Calculated properties

- NdCuW2O8 in P-1: DFT-r2SCAN mean Bader charge (Nd) 2.36 e, mean Bader charge (Cu) 0.80 e, mean Bader charge (W) 3.08 e, mean Bader charge (O) -1.16 e
- HfMnCo2 in Fm-3m, No. 225: DFT-r2SCAN mean Bader charge (Hf) 1.48 e, mean Bader charge (Mn) 0.31 e, mean Bader charge (Co) -0.89 e
- BiSBr (bismuth sulfide bromide) in Pnma, No. 62: r2SCAN+rVV10 mean Bader charge (Bi) 1.41 e, mean Bader charge (S) -0.85 e, mean Bader charge (Br) -0.57 e
- ScPt3Si2 in C2/m, No. 12: DFT-r2SCAN mean Bader charge (Sc) 1.72 e, mean Bader charge (Pt) -1.34 e, mean Bader charge (Si) 1.14 e
- La2Rh12Sb7 in P-3, No. 147: DFT-r2SCAN mean Bader charge (La) 1.60 e, mean Bader charge (Rh) -0.48 e, mean Bader charge (Sb) 0.37 e
- AgPbPuSe3 in P21/m, No. 11: r2SCAN+rVV10 mean Bader charge (Ag) 0.18 e, mean Bader charge (Pb) 1.03 e, mean Bader charge (Pu) 1.70 e, mean Bader charge (Se) -0.97 e
- Cs3Tl(SeO4)2 in P-3m1, No. 164: DFT-r2SCAN mean Bader charge (Cs) 0.90 e, mean Bader charge (Tl) 0.87 e, mean Bader charge (Se) 2.91 e, mean Bader charge (O) -1.17 e
- Na2MnP2O7 (disodium manganese diphosphate) in P-1, No. 2: r2SCAN+U mean Bader charge (Na) 0.90 e, mean Bader charge (Mn) 1.62 e, mean Bader charge (P) 3.87 e, mean Bader charge (O) -1.59 e
- EuGaTeO6 in P312, No. 149: DFT-r2SCAN mean Bader charge (Eu) 2.24 e, mean Bader charge (Ga) 2.02 e, mean Bader charge (Te) 3.45 e, mean Bader charge (O) -1.28 e
- Tl2CaOsO6 in C2/m, No. 12: DFT-r2SCAN mean Bader charge (Tl) 0.89 e, mean Bader charge (Ca) 1.63 e, mean Bader charge (Os) 2.92 e, mean Bader charge (O) -1.05 e
- NiSbSe in Pmn21, No. 31: DFT-r2SCAN mean Bader charge (Ni) 0.09 e, mean Bader charge (Sb) 0.47 e, mean Bader charge (Se) -0.55 e
- CoPd2Se6 in C2/m: r2SCAN+rVV10 mean Bader charge (Co) 0.56 e, mean Bader charge (Pd) 0.29 e, mean Bader charge (Se) -0.19 e
- NH4HCO3 in Pccn, No. 56: r2SCAN+rVV10 mean Bader charge (C) 2.36 e, mean Bader charge (H) 0.54 e, mean Bader charge (O) -1.28 e, mean Bader charge (N) -1.21 e
- Zn2GeO4 (zinc orthogermanate) in P4122, No. 91: DFT-r2SCAN mean Bader charge (Zn) 1.35 e, mean Bader charge (Ge) 2.51 e, mean Bader charge (O) -1.30 e
- Ag3BiF7 in Cm, No. 8: DFT-r2SCAN mean Bader charge (Ag) 0.97 e, mean Bader charge (Bi) 2.23 e, mean Bader charge (F) -0.73 e
- Sc2PdAu in P4/mmm, No. 123: DFT-r2SCAN mean Bader charge (Sc) 1.63 e, mean Bader charge (Pd) -1.62 e, mean Bader charge (Au) -1.64 e
- Cs2YPaS4 in P2/m, No. 10: r2SCAN+rVV10 mean Bader charge (Cs) 0.75 e, mean Bader charge (Y) 1.99 e, mean Bader charge (Pa) 2.06 e, mean Bader charge (S) -1.39 e
- Zr6ZnGa in Pm-3, No. 200: DFT-r2SCAN mean Bader charge (Zr) 0.52 e, mean Bader charge (Zn) -1.48 e, mean Bader charge (Ga) -1.63 e
- C15H18O3S in P21, No. 4: r2SCAN+rVV10 mean Bader charge (C) 0.03 e, mean Bader charge (H) 0.05 e, mean Bader charge (O) -1.32 e, mean Bader charge (S) 2.62 e
- SrNb5O13 in Pbcm, No. 57: DFT-r2SCAN mean Bader charge (Sr) 1.72 e, mean Bader charge (Nb) 2.82 e, mean Bader charge (O) -1.22 e
- Te3Se in Cmmm, No. 65: r2SCAN+rVV10 mean Bader charge (Te) 0.11 e, mean Bader charge (Se) -0.33 e
- CuAu5Ga2 in Pbam, No. 55: DFT-r2SCAN mean Bader charge (Cu) 0.41 e, mean Bader charge (Au) -0.37 e, mean Bader charge (Ga) 0.73 e
- Ca2LaAu6 in P6/mmm, No. 191: DFT-r2SCAN mean Bader charge (Ca) 1.48 e, mean Bader charge (La) 1.67 e, mean Bader charge (Au) -0.77 e
- TiV6Mo5 in Cmmm, No. 65: DFT-r2SCAN mean Bader charge (Ti) 1.02 e, mean Bader charge (V) 0.52 e, mean Bader charge (Mo) -0.82 e
- RbLaO2 in P63/mmc, No. 194: DFT-r2SCAN mean Bader charge (Rb) 0.80 e, mean Bader charge (La) 2.05 e, mean Bader charge (O) -1.42 e
- Rb2AgHgCl6 in P21/c, No. 14: r2SCAN+rVV10 mean Bader charge (Rb) 0.88 e, mean Bader charge (Ag) 0.83 e, mean Bader charge (Hg) 0.92 e, mean Bader charge (Cl) -0.59 e
- SmB2C2 in P4/mbm, No. 127: DFT-r2SCAN mean Bader charge (Sm) 1.74 e, mean Bader charge (B) 1.72 e, mean Bader charge (C) -2.59 e
- Tl3Sc2PaS6 in C2/m, No. 12: r2SCAN+rVV10 mean Bader charge (Tl) 0.49 e, mean Bader charge (Sc) 1.85 e, mean Bader charge (Pa) 2.21 e, mean Bader charge (S) -1.23 e
- Sc4ON3 in Pm-3m: DFT-r2SCAN mean Bader charge (Sc) 1.83 e, mean Bader charge (O) -1.51 e, mean Bader charge (N) -1.93 e
- YRh4B4 in P42/n, No. 86: DFT-r2SCAN mean Bader charge (Y) 1.88 e, mean Bader charge (Rh) -0.42 e, mean Bader charge (B) -0.04 e
- AgBiF4 in I41/amd, No. 141: DFT-r2SCAN mean Bader charge (Ag) 0.82 e, mean Bader charge (Bi) 2.27 e, mean Bader charge (F) -0.77 e
- HfTiMnRh in F-43m: DFT-r2SCAN mean Bader charge (Hf) 1.42 e, mean Bader charge (Ti) 1.36 e, mean Bader charge (Mn) -0.81 e, mean Bader charge (Rh) -1.97 e